DFT results

We ran ωB97M-V without VV10//ωB97X-D3(BJ) on gaseous Zr(NH2) (name: amidozirconium) (remark: not checked against measurements; a ground state's spin is unsure) and found that its mean static electronic polarizability is 18.6 Å³.
When the gas-phase ion-pair formation e⁻ + Ga(MeCp)Me2 → Ga(MeCp)Me⁺ + CH3⁻ + e⁻ is calculated with ωB97M-V//ωB97X-D3(BJ) (remark: not checked against measurements), the thermochemical threshold energy at 0 K is 8.28 eV.